Calculated properties

## BaH2 (Pnma)
AMSET without the carriers' screening of phonons (r²SCAN's bands fitted to HSE06's, with spin-orbit coupling) results
POP share of the total hole scattering rate at 900 K (pure crystal): 90 %
p-type power factor anisotropy at 900 K (AMSET, best-axis peak over worst-axis value at the same doping): 3.4
AMSET best-axis power factor S²σ at optimal hole doping at 900 K: 6.0 μW/(cm K²)
electrical conductivity σ computed with AMSET for 10¹⁹ cm⁻³ hole doping at 900 K: 4 S/cm
AMSET-calculated mobility at 900 K for a hole concentration of 10¹⁹ cm⁻³: 2 cm²/(V s)

## chalcopyrite magnesium germanium phosphide
AMSET without the carriers' screening of phonons (r²SCAN's bands fitted to HSE06's, with spin-orbit coupling) results
POP share of the total hole scattering rate at 900 K (pure crystal): 88 %
p-type power factor anisotropy at 900 K (AMSET, best-axis peak over worst-axis value at the same doping): 1.1
AMSET best-axis power factor S²σ at optimal hole doping at 900 K: 24.5 μW/(cm K²)
electrical conductivity σ computed with AMSET for 10¹⁹ cm⁻³ hole doping at 900 K: 26 S/cm
AMSET-calculated mobility at 900 K for a hole concentration of 10¹⁹ cm⁻³: 16 cm²/(V s)

## MgCd2O3 (Cmc2_1, no. 36)
AMSET without the carriers' screening of phonons (r²SCAN's bands fitted to HSE06's, with spin-orbit coupling) results
POP share of the total hole scattering rate at 900 K (pure crystal): 80 %
p-type power factor anisotropy at 900 K (AMSET, best-axis peak over worst-axis value at the same doping): 1.2
AMSET best-axis power factor S²σ at optimal hole doping at 900 K: 3.4 μW/(cm K²)
electrical conductivity σ computed with AMSET for 10¹⁹ cm⁻³ hole doping at 900 K: 1 S/cm
AMSET-calculated mobility at 900 K for a hole concentration of 10¹⁹ cm⁻³: 0.0 cm²/(V s)

## rhombohedral aluminum carbide
AMSET without the carriers' screening of phonons (r²SCAN's bands fitted to HSE06's, with spin-orbit coupling) results
POP share of the total hole scattering rate at 900 K (pure crystal): 86 %
p-type power factor anisotropy at 900 K (AMSET, best-axis peak over worst-axis value at the same doping): 5.6
AMSET best-axis power factor S²σ at optimal hole doping at 900 K: 18.5 μW/(cm K²)
electrical conductivity σ computed with AMSET for 10¹⁹ cm⁻³ hole doping at 900 K: 5 S/cm
AMSET-calculated mobility at 900 K for a hole concentration of 10¹⁹ cm⁻³: 3 cm²/(V s)